DFT results

Crystal, Space group, Case, Theory, Remark, Density of states within about 0.4 eV of the Fermi energy [states/eV per atom]
YbNiAl, P31m, -, GGA-PBEsol, doubtful, 0.568
Y2BiTe, R-3m, "Se substituting for Te, 1 in 7", r²SCAN+rVV10, -, 0.405
Ca3PtZn8, R-3m, -, HSE, -, 0.352
Y6SiTe3S2, C2/m, -, N12, -, 0.384